WTi3CN (Imm2) by PET-OMat-S (machine-learned potential) (remark: without LO-TO splitting) -> highest-frequency Γ mode without LO–TO splitting 682 cm⁻¹
Si3As3N (P6_3/m) by GGA-PBEsol (remark: without LO-TO splitting) -> highest-frequency Γ mode without LO–TO splitting 832 cm⁻¹
SnAgAu2 (Cmcm) by PET-OMAD-S (machine-learned potential) (remark: without LO-TO splitting) -> highest-frequency Γ mode without LO–TO splitting 155 cm⁻¹
MgHgZnTe3 (P3m1) by GGA-PBEsol (remark: without LO-TO splitting) -> highest-frequency Γ mode without LO–TO splitting 265 cm⁻¹